Computed values

a-InZnO (In:Zn = 1:2), O atom (bonded to 3 In and 1 Zn; 3.90 Å from the defect) at interstitial H (charge +1; as a hydroxyl; nearest metals Zn at 2.4 Å, Zn at 2.4 Å, Zn at 2.5 Å, Zn at 2.6 Å and In at 2.8 Å) by LAK on r2SCAN geometries (remark: such values missed their lab check; a learned potential made the glass) → nuclear quadrupole coupling constant C_Q of ¹⁷O -1.72 MHz
non-crystalline In–Ga–Zn oxide with [In]:[Ga]:[Zn] = 5:1:6, O atom (bonded to 1 In, 1 Ga and 2 Zn; 2.19 Å from the defect) at interstitial H (charge +1; as a hydroxyl; nearest metals Zn at 2.4 Å, Ga at 2.6 Å, Zn at 2.6 Å, Zn at 2.7 Å and In at 2.8 Å) by HSE06 on r2SCAN geometries (remark: such values missed their lab check; a learned potential made the glass) → nuclear quadrupole coupling constant C_Q of ¹⁷O -3.20 MHz
non-crystalline In–Ga–Zn oxide with [In]:[Ga]:[Zn] = 2:1:2, O atom (bonded to 1 In, 1 Ga and 1 Zn; 2.90 Å from the defect) at an O vacancy holding two H (charge 0; as two H on metals; the missing O was bonded to 1 In, 1 Ga and 1 Zn; nearest metals Ga at 1.7 Å, Zn at 2.1 Å, In at 2.2 Å, Zn at 3.4 Å and Ga at 3.5 Å) by r2SCAN meta-GGA (remark: such values missed their lab check; a learned potential made the glass) → nuclear quadrupole coupling constant C_Q of ¹⁷O 4.49 MHz, asymmetry ηQ of the quadrupole coupling tensor 0.22
non-crystalline In–Ga–Zn oxide with [In]:[Ga]:[Zn] = 1:4:1, O atom (bonded to 1 In and 2 Ga at 1.80 to 2.31 Å), non-defective cell, melt-quench realization 6 by LAK on r2SCAN geometries (remark: such values missed their lab check; a learned potential made the glass; the sign means little, as η is near 1) → nuclear quadrupole coupling constant C_Q of ¹⁷O 4.97 MHz
non-crystalline In–Ga–Zn oxide with [In]:[Ga]:[Zn] = 1:3:2, O atom (bonded to 2 Ga and 2 Zn; 3.79 Å from the defect) at an O vacancy with one H 3.8 Å away (charge -1; as H on metal; the missing O was bonded to 3 Ga; the metals nearest to the vacant site are Ga at 1.4 Å, In at 2.1 Å, Zn at 2.4 Å, Ga at 3.3 Å and Ga at 3.4 Å) by LAK on r2SCAN geometries (remark: such values missed their lab check; a learned potential made the glass; metals trap two of the electrons, and in HSE06 such forms are almost never as stable as charge +1) → nuclear quadrupole coupling constant C_Q of ¹⁷O -2.23 MHz
non-crystalline In–Ga–Zn oxide with [In]:[Ga]:[Zn] = 2:1:1, O atom (neighbours Ga at 1.83 Å (which has 4 O), Zn at 1.90 Å (4 O), In at 2.18 Å (3 O); 2.27 Å from the defect) at an O vacancy holding one H (charge -1; as H on metal; the missing O was bonded to 1 In and 2 Ga; nearest metals Ga at 1.9 Å, Ga at 2.0 Å, In at 2.3 Å, In at 3.0 Å and Zn at 3.5 Å) by r2SCAN meta-GGA (remark: such values missed their lab check; a learned potential made the glass; it may ionize in a larger cell; metals trap two of the electrons, and in HSE06 such forms are almost never as stable as charge +1; the sign means little, as η is near 1) → nuclear quadrupole coupling constant C_Q of ¹⁷O 3.53 MHz, asymmetry ηQ of the quadrupole coupling tensor 0.87
amorphous In-Ga-Zn oxide (In:Ga:Zn = 1:3:6), O atom (bonded to 1 Ga and 3 Zn; 3.63 Å from the defect) at an O vacancy (charge 0; the missing O was bonded to 1 Ga and 3 Zn; nearest metals Zn at 1.5 Å, Ga at 2.2 Å, Zn at 2.4 Å, Zn at 2.6 Å and Ga at 3.1 Å) by HSE06 on r2SCAN geometries (remark: such values missed their lab check; a learned potential made the glass; it may ionize in a larger cell) → nuclear quadrupole coupling constant C_Q of ¹⁷O 2.39 MHz
amorphous Ga-Zn oxide (Ga:Zn = 1:1), O atom (bonded to 2 Ga and 1 Zn; 3.12 Å from the defect) at an O vacancy (charge +2; the missing O was bonded to 2 Ga and 1 Zn; nearest metals Ga at 2.7 Å, Ga at 3.2 Å, Ga at 3.3 Å, Zn at 3.4 Å and Ga at 3.5 Å) by HSE06 on r2SCAN geometries (remark: such values missed their lab check; a learned potential made the glass; includes a lasting rearrangement of the glass) → nuclear quadrupole coupling constant C_Q of ¹⁷O 4.57 MHz
amorphous In-Ga-Zn oxide (In:Ga:Zn = 2:1:3), O atom (bonded to 1 In and 2 Zn; 2.90 Å from the defect) at an O vacancy (charge +2; the missing O was bonded to 3 In and 1 Zn; nearest metals Zn at 2.1 Å, In at 2.2 Å, In at 2.4 Å, In at 2.6 Å and In at 3.5 Å) by LAK on r2SCAN geometries (remark: such values missed their lab check; a learned potential made the glass; includes a lasting rearrangement of the glass) → nuclear quadrupole coupling constant C_Q of ¹⁷O 4.92 MHz
amorphous Ga2O3, O atom (bonded to 3 Ga; 3.40 Å from the defect) at an O vacancy (charge +2; the missing O was bonded to 3 Ga; nearest metals Ga at 1.7 Å, Ga at 2.1 Å, Ga at 2.8 Å, Ga at 3.1 Å and Ga at 3.6 Å) by LAK on r2SCAN geometries (remark: such values missed their lab check; a learned potential made the glass; includes a lasting rearrangement of the glass) → nuclear quadrupole coupling constant C_Q of ¹⁷O 5.09 MHz
amorphous In-Ga oxide (In:Ga = 1:2), O atom (bonded to 2 In and 1 Ga; 2.77 Å from the defect) at an O vacancy holding one H (charge -1; as H on metal; the missing O was bonded to 2 In and 1 Ga; nearest metals Ga at 1.6 Å, In at 2.4 Å, In at 2.5 Å, Ga at 3.2 Å and Ga at 3.4 Å) by r2SCAN meta-GGA (remark: such values missed their lab check; a learned potential made the glass; metals trap two of the electrons, and in HSE06 such forms are almost never as stable as charge +1; includes a lasting rearrangement of the glass) → nuclear quadrupole coupling constant C_Q of ¹⁷O 5.16 MHz, asymmetry ηQ of the quadrupole coupling tensor 0.73
non-crystalline In–Ga–Zn oxide with [In]:[Ga]:[Zn] = 1:1:4, O atom (of a hydroxyl; neighbours Zn at 1.99 Å (which has 4 O), In at 2.17 Å (6 O), Ga at 2.27 Å (5 O); H at 0.982 Å; 0.98 Å from the defect) at interstitial H (charge +1; as a hydroxyl; nearest metals Zn at 2.3 Å, Ga at 2.6 Å, Ga at 2.7 Å, In at 2.9 Å and Zn at 2.9 Å) by HSE06 on r2SCAN geometries (remark: such values missed their lab check; a learned potential made the glass) → nuclear quadrupole coupling constant C_Q of ¹⁷O -5.05 MHz, asymmetry ηQ of the quadrupole coupling tensor 0.51